When anatase-type TiO2 containing 1 oxygen vacancy and 2 Ti-site Al for every 8 formula units (lowest arrangement found, (001) film at 0% biaxial strain, space group P-1) is calculated with PBEsol (remark: not checked against measurements; the anatase cell is partly reconstructed), the frequency of the lowest optical mode at Γ in the 23-atom cell without LO-TO splitting is 66 1/cm and the highest long-wavelength optical phonon frequency (23-atom cell, no longitudinal-transverse splitting) is 939 1/cm.
We ran RPBE-D3//r²SCAN+rVV10 on a substrate-free MoS2 monolayer with sulfur vacancies on 1/16 of its top-face S sites and adsorbed SiHCl3 (molecular adsorption, coverage 0.72 nm⁻²) (remark: not checked against measurements) and found that its E_ads (negative for stable adsorption) is -0.46 eV.
We ran r²SCAN+rVV10//rev-vdW-DF2 on CH3N(CH3)CCH adsorbed on Al/Ni-terminated NiAl(110) (remark: the same calculation in rev-vdW-DF2 missed its lab check) and found that its adsorption energy (negative values indicate binding) is -2.74 eV and its E_form (ref. CH4(g), NH3(g), H2(g)) is 4.74 eV.
When the band of the symmetric Ge-Si stretch of SiH2 bonded to two Ge (one mode per cell) at the reacting site after the step SiH2(g) → SiH2* (at the two atoms of one dimer (bare Ge and bare Ge)) on (2×1) reconstruction of clean Si(001) (cell area 2.4 nm²) is calculated with PBEsol (remark: not checked against measurements; the product may have lower forms; rough, from few k-points), the IR intensity per cell summed over both in-plane directions is 3.0 km/mol.
We ran r²SCAN+rVV10 on SiHMe3 adsorbed on bare Ru(0001) (molecular adsorption, coverage 0.99 nm⁻²) (remark: at best metastable, as a reacted form is lower in r2SCAN+rVV10) and found that its Bader charge on the adsorbate (net, positive for electron loss) is 0.00 e and its work function change upon adsorption is -0.55 eV.
When the etch step (*O)2SiF(OH) + HCl(g) → (*O)SiClF(OH) + *OH (HCl breaking the Si-O back bond) on amorphous SiO2 slab with an areal density of 4.1 OH per nm² (Si site, starting bonds (Å): F 1.59, O 1.59, O 1.61, O 1.63, cell 1.45 nm²) is calculated with transition-state theory on ωB97M-V//r²SCAN+rVV10 (remark: r2SCAN+rVV10 missed its lab check on barriers; one patch of a glass that a learned potential made; one site of one small amorphous model; the reference surface relaxed to a lower form; the surface is metastable, as it has a lower form), the log10 of the reaction rate per free site (s⁻¹) from the gas at 1 Torr and 25 °C is -14.8, the log10 of the reaction rate per free site (s⁻¹) from the gas at 1 Torr and 250 °C is -7.6, the log10 of the reaction rate per free site (s⁻¹) from the gas at 1 Torr and 600 °C is -3.6, the log10 of the rate coefficient in s⁻¹ for crossing the activation barrier from the adsorbed state, 25 °C is -11.1, the log10 of the rate coefficient in s⁻¹ for crossing the activation barrier from the adsorbed state, 250 °C is -1.1 and the log10 of the rate coefficient in s⁻¹ for crossing the activation barrier from the adsorbed state, 600 °C is 4.2.
We ran one-shot HSE06 on r²SCAN+rVV10 orbitals and geometries on a free-standing (101) film of 5 cation layers cut from tetragonal (P42/nmc) HfO2 (indexed on a 3.6 × 3.6 × 5.2 Å cell, with 2 H2O taken up on each face per 45 Å² cell) (remark: not checked against measurements; it may have no barrier to the lower form; only metastable) and found that its energy measured from the monoclinic (P21/c) bulk and a reservoir of free H2O at 0 K is 220.0 meV per cation.
We ran PBE0-D3(BJ) on the gas-phase reaction Si(nPr)(OMe)3 + H2O → Si(nPr)(OH)(OMe)2 + MeOH and found that its absolute value of the TS imaginary frequency is 758 1/cm, its transition-state O-H bond length (bond being broken) is 1.296 Å, its transition-state Si-O bond length (bond being broken) is 1.867 Å, its forming O-H bond length in the transition state is 1.117 Å and its forming Si-O bond length in the transition state is 1.880 Å.
We ran r²SCAN + dilute-defect thermodynamics on Si_V in VSi2 (P6222, No. 180) (remark: not checked against measurements) and found that its effective defect formation energy in the stoichiometric compound at low temperature is 3.46 eV.
We ran r²SCAN+rVV10 on wurtzite GaN with Sc on 33.3% of the cation sites ((0001) film at +3% biaxial strain, one quasi-random Ga32Sc16N48 cell, single domain) (remark: not checked against measurements) and found that its stress-form piezoelectric constant (e33) is 2.82 C/m2, its stress-form piezoelectric constant (e31) is -0.40 C/m2, its stress-form piezoelectric constant (e15) is -0.10 C/m2 and its clamped-film piezoelectric coefficient e31,f is -2.26 C/m2.
We ran ωB97M-V/C-PCM//B3LYP-D4 on the Si-H cleavage reaction between the OH⁻ anion and SiGe in aqueous media (cluster model: Si(GeH3)2(OH)-H) (3 extra explicit H2O, [etchant] = 1 M, associative pathway) (remark: this method missed its lab check) and found that its Gibbs free energy of activation ΔG‡ at 25 °C for the greatest climb from the reactants or any previously reached minimum is 52.5 kJ mol⁻¹ and its log10 of the per-bond transition state theory rate in s⁻¹ at 25 °C in 1 M etchant is 3.6.
When wurtzite Al0.67Sc0.33N co-doped with Ca (2.08% of cation sites) and Ti (2.08% of cation sites) (unstressed single-domain crystal, disorder represented by a single Al30Sc16TiCaN48 quasirandom cell) is calculated with HSE06 (remark: not checked against measurements), the stiffness coefficient C11 is 304 GPa, the stiffness coefficient C12 is 148 GPa, the stiffness coefficient C13 is 133 GPa, the stiffness coefficient C33 is 196 GPa and the stiffness coefficient C44 is 103 GPa.